## OH-terminated SiO2(101) (α-cristobalite, single silanols, 4.9 OH nm⁻²), etch step (*O)3SiCl + HF(g) + H2O(g) → (*O)2SiClF + *OH + H2O(g) (HF breaking the Si-O back bond, with H2O as the proton's relay), 1.63 nm² supercell
HSE06-D3(BJ)//r²SCAN+rVV10 results
remark: not checked against measurements; a better way to the gas may need less
desorption energy of the gas-phase product: 0.46 eV